Calculated properties

With r2SCAN+rVV10, we obtain for InZnBa3 (Cmcm) a first-neighbor distance r(Ba–Zn) of 3.50 Å and a first-neighbor distance r(Ba–In) of 3.51 Å.
With r2SCAN+rVV10, we obtain for Zn2LaCa2Ge2 (R-3m) a first-neighbor distance r(Zn–Ge) of 2.43 Å, a first-neighbor distance r(Ca–Ge) of 3.18 Å and a first-neighbor distance r(La–Zn) of 3.25 Å.
With r²SCAN, we obtain for MgSb2O4 (P42/mbc) a first-neighbor distance r(Sb–O) of 1.93 Å and a first-neighbor distance r(Mg–O) of 2.06 Å.
Calculations on palladium selenate (C2/c) with r²SCAN yield a first-neighbor distance r(Se–O) of 1.66 Å and a first-neighbor distance r(Pd–O) of 2.01 Å.